| crystal | space group | system | functional | remark | result |
|---|---|---|---|---|---|
| WRh₃ | P6₃/mmc | palladium atom occupying a tungsten lattice site (Pd_W), 1 in 6 | HSE06 | - | substitutional energy 1.81 eV |
| In4Al3P2As5 | P1 | S substituting for As (site 2 of 5), 1 in 10 | HSE06 | - | calculated largest gap near EF 1.280 eV; calculated energy gap between occupied and unoccupied states 0.000 eV |
| Hf₂ZrNbN₄(100) | I-4m2 | 11.2 Å film | HSE06 | doubtful: it includes the strain energy of another functional's geometry | surface formation energy 1.46 J/m² |
| fluorite-type PtAl₂ | Fm-3m | silicon atom occupying a platinum lattice site (Si_Pt), 1 in 8 | HSEsol | - | density of states N(E) averaged over approximately EF ± 0.4 eV 0.284 states/eV per atom |
| LiAlO2 | I41/amd | - | GW (G0W0 from r2SCAN) | - | calculated energy gap 9.21 eV |
| TaFe(110) | Pm-3m | 8.6 Å film | PBEsol | - | density of states N(E) averaged over approximately EF ± 0.2 eV 0.834 states/eV per atom; spin polarization P close to the Fermi level 32.93 %; max. atomic spin moment ms 0.792 μB; magnetocrystalline anisotropy K per atom (K > 0 for an easy axis) 0.044 meV atom⁻¹; areal magnetocrystalline anisotropy energy density of the film (easy axis positive) 0.438 mJ/m²; orbital contribution to the magnetic moment of the most magnetic element 0.015 μB |
| Heusler MnCo₂Ge | - | antimony atom occupying a germanium lattice site (Sb_Ge), 1 in 8 | PBEsol+DMFT | - | maximum PM-phase persistent d-shell moment 3.444 μB; largest instantaneous d-shell magnetic moment 3.614 μB |
| Fe₇Si(100) | I4/mmm | 3.9 Å film | PBEsol | - | WF 4.94 eV |